DFT results

- ZrO2 (space group P4_2/nmc, No. 137), (102) surface: r2SCAN specific surface energy 1.24 J m-2; vs experimental value: ZrO2 (tetragonal, P42/nmc): mean surface energy 0.9 J/m² (powder, nanostructure, surface enthalpy, nanocrystalline, area from XRD crystallite size, oxide melt solution calorimetry)
- RbBa2Ca2H9 (space group R-3m, No. 166), (01-15) surface: r2SCAN+rVV10 specific surface energy 0.52 J m-2
- Pb6Y2HfSn2Te13 (space group P-1, No. 2), (1-11) surface: r2SCAN+rVV10 specific surface energy 0.37 J m-2
- Nb5Re3 (space group Im-3m, No. 229), (110) surface: r2SCAN specific surface energy 2.95 J m-2
- Ba3NTe (space group Cmcm), (110) surface: r2SCAN specific surface energy 0.32 J m-2
- HgIn2SnSe2S4 (space group I4_1/amd, No. 141), (112) surface: r2SCAN+rVV10 specific surface energy 0.40 J m-2
- CaTaO3 (space group Pnma, No. 62), (011) surface: r2SCAN (remark: perhaps lowered by a distortion) specific surface energy 1.10 J m-2
- LiTa4Os5 (space group C2/m, No. 12), (20-1) surface: r2SCAN specific surface energy 2.94 J m-2
- spessartine (Mn3Al2Si3O12), (110) surface: r2SCAN specific surface energy 1.90 J m-2
- Rh2ZnTe (space group R-3m, No. 166), (10-17) surface: r2SCAN specific surface energy 0.86 J m-2
- L21 Cu2TiAl, (111) surface: r2SCAN specific surface energy 2.08 J m-2
- Hg2CdZnS4 (space group P2), (101) surface: r2SCAN specific surface energy 0.42 J m-2
- LiInI2 (space group I-42d), (101) surface: r2SCAN+rVV10 (remark: perhaps lowered by a distortion) specific surface energy 0.18 J m-2
- La6AgBi5 (space group C2/m, No. 12), (10-1) surface: r2SCAN specific surface energy 0.52 J m-2
- ordered In0.75Al0.25As (space group Amm2, No. 38), (001) surface: r2SCAN specific surface energy 0.79 J m-2
- Pt2Al3 (space group P-3m1), (11-20) surface: r2SCAN specific surface energy 1.58 J m-2
- LaMoN3 (space group C2/c), (22-1) surface: r2SCAN specific surface energy 1.09 J m-2
- Ta5WCrC5 (space group Cm, No. 8), (20-3) surface: r2SCAN specific surface energy 1.97 J m-2
- Zn5Ni24VO30 (space group C2/m), (111) surface: r2SCAN+U specific surface energy 1.46 J m-2
- Li2NbO3 (space group Immm, No. 71), (101) surface: r2SCAN specific surface energy 0.98 J m-2
- K15Ga7Al8O28(NH2)F3 (space group P1, No. 1), (01-1) surface: r2SCAN specific surface energy 0.86 J m-2
- Tl2CS3 (space group C2/c), (11-3) surface: r2SCAN+rVV10 specific surface energy 0.34 J m-2
- CdAs2 (space group I4_122, No. 98), (211) surface: r2SCAN+rVV10 specific surface energy 0.66 J m-2
- NaMgZnAlTe4 (space group Pc, No. 7), (230) surface: r2SCAN specific surface energy 0.28 J m-2
- Co3B (space group Pnma, No. 62), (201) surface: r2SCAN specific surface energy 2.62 J m-2
- NaTl4In5Se10 (space group R-3m, No. 166), (01-15) surface: r2SCAN+rVV10 specific surface energy 0.51 J m-2
- Sr10Ca2Al14O32Te (space group I-4, No. 82), (100) surface: r2SCAN specific surface energy 1.09 J m-2
- Cd4Ta2O9 (space group Cc, No. 9), (010) surface: r2SCAN specific surface energy 1.20 J m-2
- Na2LiSb (space group F-43m), (110) surface: r2SCAN+rVV10 (remark: perhaps lowered by a distortion) specific surface energy 0.48 J m-2
- CaNi4O8 (space group R-3m), (0001) surface: r2SCAN+U specific surface energy 0.95 J m-2
- Na7O2(PO4) (space group Pna2_1, No. 33), (201) surface: PBEsol (remark: may be polar) specific surface energy 0.53 J m-2
- Ac3CBi (space group Pnma, No. 62), (101) surface: r2SCAN specific surface energy 0.60 J m-2